crystal & symmetry & case & method & remark & specific surface energy [J m⁻²] \\
\hline
NiAl2 & Immm & (001) surface, 8.0 Å film & DFT-r2SCAN & doubtful: it includes the strain energy of another functional's geometry & 1.80 \\